Calculated properties

| compound | functional | smallest Sc-C interatomic distance to the leaving ligand in the reactant [Å] | longest Sc-C bond length to the leaving ligand in the reactant [Å] | overall Wiberg-Mayer bond order between the leaving ligand and the rest of the complex | Σq_Bader over the atoms of the leaving ligand, reactant state [e] | De to unrelaxed fragments [kJ mol⁻¹] |
|---|---|---|---|---|---|---|
| gas-phase reaction ScCp3 → ScCp2 + Cp | PBE0-D3(BJ) | 2.518 | 2.638 | 0.97 | -0.61 | 397 |